| Formula | Space group | Theory | Modulus of elasticity in shear [GPa] | Modulus of elasticity [GPa] |
|---|---|---|---|---|
| BaGa3Ir | Imma | r²SCAN+rVV10 | 43 | 111 |
| Ge3Pd5Sc2 | Cmc21 | r²SCAN | 37 | 101 |